AMSET without the carriers' screening of phonons (r²SCAN's bands fitted to HSE06's, with spin-orbit coupling) predicts that MgBeSn2P4 (I-4, #82) has a POP share of the total hole scattering rate at 600 K (pure crystal) of 89 %, an AMSET p-type PF_best/PF_worst at 600 K and the optimal doping for the best axis of 1.0, a peak thermoelectric power factor (PF) for holes along the most favorable axis calculated with AMSET at 600 K of 37.6 μW/(cm K²), an AMSET-predicted p-type electrical conductivity at a carrier density of 10¹⁹ cm⁻³ and T = 600 K of 59 S/cm and a hole drift mobility μ computed using AMSET at a carrier density of 10¹⁹ cm⁻³ and 600 K of 37 cm² V⁻¹ s⁻¹.
AMSET without the carriers' screening of phonons (r²SCAN's bands fitted to HSE06's, with spin-orbit coupling) gives Ga4GeSb2S (I-42m, #121) a POP share of the total hole scattering rate at 600 K (pure crystal) of 85 %, an AMSET p-type PF_best/PF_worst at 600 K and the optimal doping for the best axis of 1.1, a peak thermoelectric power factor (PF) for holes along the most favorable axis calculated with AMSET at 600 K of 36.0 μW/(cm K²), an AMSET-predicted p-type electrical conductivity at a carrier density of 10¹⁹ cm⁻³ and T = 600 K of 108 S/cm and a hole drift mobility μ computed using AMSET at a carrier density of 10¹⁹ cm⁻³ and 600 K of 67 cm² V⁻¹ s⁻¹.
AMSET without the carriers' screening of phonons (r²SCAN's bands fitted to HSE06's, with spin-orbit coupling) gives hexagonal Y2O2S a POP share of the total hole scattering rate at 600 K (pure crystal) of 89 %, an AMSET p-type PF_best/PF_worst at 600 K and the optimal doping for the best axis of 16.2, a peak thermoelectric power factor (PF) for holes along the most favorable axis calculated with AMSET at 600 K of 7.9 μW/(cm K²), an AMSET-predicted p-type electrical conductivity at a carrier density of 10¹⁹ cm⁻³ and T = 600 K of 6 S/cm and a hole drift mobility μ computed using AMSET at a carrier density of 10¹⁹ cm⁻³ and 600 K of 4 cm² V⁻¹ s⁻¹.
AMSET without the carriers' screening of phonons (r²SCAN's bands fitted to HSE06's, with spin-orbit coupling) predicts that BeAl2S4 (I-42m, #121) has a POP share of the total hole scattering rate at 600 K (pure crystal) of 87 %, an AMSET p-type PF_best/PF_worst at 600 K and the optimal doping for the best axis of 1.1, a peak thermoelectric power factor (PF) for holes along the most favorable axis calculated with AMSET at 600 K of 9.5 μW/(cm K²), an AMSET-predicted p-type electrical conductivity at a carrier density of 10¹⁹ cm⁻³ and T = 600 K of 2 S/cm and a hole drift mobility μ computed using AMSET at a carrier density of 10¹⁹ cm⁻³ and 600 K of 1 cm² V⁻¹ s⁻¹.
AMSET without the carriers' screening of phonons (r²SCAN's bands fitted to HSE06's, with spin-orbit coupling) gives Sr4SnN4 (P-1, #2) a POP share of the total hole scattering rate at 600 K (pure crystal) of 97 %, an AMSET p-type PF_best/PF_worst at 600 K and the optimal doping for the best axis of 2.0, a peak thermoelectric power factor (PF) for holes along the most favorable axis calculated with AMSET at 600 K of 3.9 μW/(cm K²), an AMSET-predicted p-type electrical conductivity at a carrier density of 10¹⁹ cm⁻³ and T = 600 K of 2 S/cm and a hole drift mobility μ computed using AMSET at a carrier density of 10¹⁹ cm⁻³ and 600 K of 1 cm² V⁻¹ s⁻¹.
AMSET without the carriers' screening of phonons (r²SCAN's bands fitted to HSE06's, with spin-orbit coupling) gives CuGaSeS (I212121, #24) a POP share of the total hole scattering rate at 600 K (pure crystal) of 96 %, an AMSET p-type PF_best/PF_worst at 600 K and the optimal doping for the best axis of 1.1, a peak thermoelectric power factor (PF) for holes along the most favorable axis calculated with AMSET at 600 K of 25.9 μW/(cm K²), an AMSET-predicted p-type electrical conductivity at a carrier density of 10¹⁹ cm⁻³ and T = 600 K of 27 S/cm and a hole drift mobility μ computed using AMSET at a carrier density of 10¹⁹ cm⁻³ and 600 K of 17 cm² V⁻¹ s⁻¹.
AMSET without the carriers' screening of phonons (r²SCAN's bands fitted to HSE06's, with spin-orbit coupling) predicts that Cu2MgSiSe4 (Pmn21) has a POP share of the total hole scattering rate at 600 K (pure crystal) of 96 %, an AMSET p-type PF_best/PF_worst at 600 K and the optimal doping for the best axis of 4.3, a peak thermoelectric power factor (PF) for holes along the most favorable axis calculated with AMSET at 600 K of 16.5 μW/(cm K²), an AMSET-predicted p-type electrical conductivity at a carrier density of 10¹⁹ cm⁻³ and T = 600 K of 18 S/cm and a hole drift mobility μ computed using AMSET at a carrier density of 10¹⁹ cm⁻³ and 600 K of 11 cm² V⁻¹ s⁻¹.
AMSET without the carriers' screening of phonons (r²SCAN's bands fitted to HSE06's, with spin-orbit coupling) predicts that Cu2Ga2Se3S (C2) has a POP share of the total hole scattering rate at 600 K (pure crystal) of 95 %, an AMSET p-type PF_best/PF_worst at 600 K and the optimal doping for the best axis of 1.0, a peak thermoelectric power factor (PF) for holes along the most favorable axis calculated with AMSET at 600 K of 26.7 μW/(cm K²), an AMSET-predicted p-type electrical conductivity at a carrier density of 10¹⁹ cm⁻³ and T = 600 K of 40 S/cm and a hole drift mobility μ computed using AMSET at a carrier density of 10¹⁹ cm⁻³ and 600 K of 25 cm² V⁻¹ s⁻¹.